Cu$_{2}$InAlSe$_{4}$ in I$\bar{4}$, Al$_{i}^{0}$ center, 32-atom cell, from the pure elements
functional: PBEsol
ΔE$_{f}$: 2.31 eV

Cd$_{4}$S$_{2}$SeTe in R3m
functional: PBEsol
B$_{0}$: 52 GPa

β-Li$_{3}$PO$_{4}$ in Pmn2$_{1}$, N$_{O}$ center (site 2 of 3), 1 in 16
functional: r²SCAN
total spin moment m$_{s}$ of the cell: 1 Bohr magnetons
maximum spin magnetic moment on a single atom: 0.561 Bohr magnetons

AlInPAs in I2$_{1}$2$_{1}$2$_{1}$
functional: HSEsol
calculated E$_{g}$: 1.78 eV

GaAl$_{2}$As$_{3}$(11$\bar{2}$0) surface in P3m1, 6.0 Å film
functional: optB88-vdW
electron affinity χ: 4.99 eV

NaTh$_{3}$ in Pm$\bar{3}$m
functional: LDA
remark: doubtful: it includes the strain energy of another functional's geometry
formation energy from the elements: 0.42 eV/atom

IrPtGe$_{2}$(010) surface in Pmc2$_{1}$, 18.8 Å film
functional: PBE
density of states N(E) averaged over approximately E$_{F}$ ± 0.2 eV: 0.199 states/eV per atom

LaY in P-6m2, (11-20) surface, 5.4 Å film
functional: PBEsol
mean distance to the closest neighbouring atom: 3.414 Å
slab thickness between the outermost nuclei: 3.661 Å
closest atom–atom distance: 3.403 Å

Ru in Fm-3m, (111) surface, 10.9 Å film
functional: revPBE
density of states N(E) averaged over approximately E$_{F}$ ± 0.2 eV: 1.246 states/eV per atom

Hf$_{3}$Sb in P6$_{3}$/mmc
functional: PBE+rVV10L
density of states N(E) averaged over approximately E$_{F}$ ± 0.2 eV: 1.203 states/eV per atom

In2Te5, sheet
functional: PBEsol
cell parameter a: 4.288 Å
lattice constant b: 16.21 Å
mean distance to the closest neighbouring atom: 2.801 Å
thickness t measured between outermost atomic centres: 4.108 Å
average nearest-neighbor distance around Te (CN = 3): 2.906 Å

Al(001) surface, 10.0 Å film
functional: optB88-vdW
workfunction: 4.43 eV
experiment: work function 4.41 eV (fcc, (001) face)